First-principles data

hydroxylated α-Al2O3(0001), with 15.3 bridging OH per nm², Br atom (bonded to Zr; accepting 2 H bonds from O; one of 4 alike) of intact adsorbed ZrBr4, coverage 0.73 per nm² by r2SCAN+rVV10 => bond length d(Br-Zr) 2.66 angstrom, shortest H···acceptor distance among hydrogen bonds accepted from O 2.47 angstrom, vertical offset Δz from the highest non-H atom of the pre-adsorption surface 2.8 angstrom